DFT results

- single Hf atom adsorbed on Ni(100): RPBE nearest-neighbor Ni distance at the saddle point of the minimum-barrier hop 2.26 Å, vertical distance above the clean surface's outermost atom at the saddle of the minimum-barrier hop 1.66 Å, Bader charge at the transition state of the lowest-barrier hop 1.08 e, magnitude of the adatom's Hirshfeld magnetic moment (spin only) at the easiest hop's transition state 0.25 Bohr magnetons